Within r²SCAN, Cs4ZnCdSb2H2 (Pm, #6) (uniaxial [001] strain of -1%) (remark: doubtful) is found to have a harmonic mean of the directional hole effective masses of 0.415 m_e.

In3Ga2AlP6 (Pm, #6) (under +4.5% shear between [010] and [100]) was studied in PBEsol+D3, where its harmonic mean of the directional hole effective masses equals 0.211 m_e.

Na2UO4 (sodium monouranate) (Pbam, #55) (under +3% shear between [010] and [100]) was studied in r²SCAN, where its harmonic mean of the directional hole effective masses equals 3.331 m_e, its strain energy per atom equals 1.164 meV per atom and its shear stress τ equals 0.899 GPa.

Pb4SSe2Te (I-42m) was studied in PBEsol (remark: doubtful), where its harmonic mean of the directional hole effective masses equals 0.502 m_e.